Computed values

Task: estimate the DFT-r2SCAN result for substitutional gallium on the mercury site in Pt$_3$Hg intermetallic [Pm-3m] (1 in every 8 substituted).
Answer: substitutional energy -1.83 eV

Task: estimate the DFT-PBEsol result for substitutional tin on the indium site in PdIn intermetallic [R-3m] (1 in every 16 substituted).
Answer: substitutional energy 0.09 eV

Task: estimate the DFT-PBE result for substitutional arsenic on the selenium site (site 1 of 3) in ordered MgTe$_{0.25}$Se$_{0.75}$ [R3m] (biaxially strained by -3% in the ordered crystal's own (0001) plane, 1 out of 12).
Answer: substitutional energy 2.58 eV

Task: estimate the r²SCAN+D4 result for substitutional bromine on the sulfur site (site 3 of 5) in ordered CdS$_{0.625}$Se$_{0.375}$ [P3m1] (1 in every 15 substituted) (remark: doubtful: it includes the strain energy of another functional's geometry).
Answer: substitutional energy 0.87 eV

Q: What does DFT-r2SCAN give for Br substituting for Te (next to 1 Cd and 3 Mg) in CdMgTe2 [P3m1] (1 in 18) (remark: doubtful: it includes the strain energy of another functional's geometry)?
A: The substitutional energy is 0.84 eV.

Q: What does PBE+D3(BJ) give for substitutional iron on the niobium site in NbWS$_4$ (niobium tungsten sulfide) [R3m] (1 in every 4 substituted) (remark: doubtful)?
A: The substitutional energy is 1.53 eV.

Task: estimate the DFT-PBEsol result for substitutional sodium on the barium site in CaC2-type BaO$_2$ (1 in every 8 substituted).
Answer: substitutional energy 4.00 eV

Task: estimate the DFT (LDA) result for substitutional indium on the germanium site (site 1 of 3) in ordered Ge$_{0.75}$Si$_{0.25}$ [P-6m2] (1 in every 24 substituted).
Answer: substitutional energy 0.93 eV

Q: What does PET-OMat-S (machine-learned potential) give for Cd substituting for Al in RuAl2 [Fddd] (1 in 16)?
A: The substitutional energy is 1.86 eV.

Task: estimate the DFT (LDA) result for substitutional nickel on the copper site (next to 4 Al and 4 Cu) in D03 Cu$_3$Al [Fm-3m] (1 in every 24 substituted).
Answer: substitutional energy -0.50 eV

Task: estimate the DFT-PBE result for substitutional cadmium on the sodium site in NaGa$_4$ intermetallic [I4/mmm] (1 in every 5 substituted) (remark: doubtful: it includes the strain energy of another functional's geometry).
Answer: substitutional energy 1.16 eV

Q: What does DFT-PBEsol give for substitutional indium on the gallium site in D019 Ti$_3$Ga (1 in every 6 substituted)?
A: The substitutional energy is 0.88 eV.